DFT results

At the r²SCAN+rVV10 level, a NdTe(100)/Cu(111) stack, fit 4 shows a work of separation of 1.64 J/m², a shortest distance across of 2.68 Å and a contact potential of -1.61 eV. According to r²SCAN+rVV10, an AuSn4(001)/TaSb2(001) stack has a work of separation of 2.02 J/m², a shortest distance across of 2.74 Å and a contact potential of 0.526 eV. At the r²SCAN+rVV10 level, a MgO(100)/CaMg2Sb2(10-11) stack shows a work of separation of 0.491 J/m², a shortest distance across of 2.01 Å and an interface dipole of -0.469 eV. According to r²SCAN+rVV10, P63/mmc Re(10-10) on Amm2 BaTiO3(100) (remark: this method failed a lab check: work of separation) has a work of separation of 2.48 J/m². At the r²SCAN+rVV10 level, a LaPd3(111)/Cu(111) stack shows a work of separation of 2.80 J/m², a shortest distance across of 2.48 Å and a contact potential of -1.31 eV. At the r²SCAN+rVV10 level, a rhombohedral Ga2O3(0001)/Bi2GeTe4(0001) stack shows a work of separation of 0.401 J/m², a shortest distance across of 2.77 Å and an interface dipole of 0.627 eV. At the r²SCAN+rVV10 level, a SrS(100)/BaHfN2(001) stack, fit 2 shows a work of separation of 0.394 J/m², a shortest distance across of 2.88 Å and an interface dipole of 0.367 eV. According to r²SCAN+rVV10, a TbHg(110)/BaF2(111) stack, fit 2 (remark: this method failed a lab check: work of separation) has a work of separation of 0.951 J/m².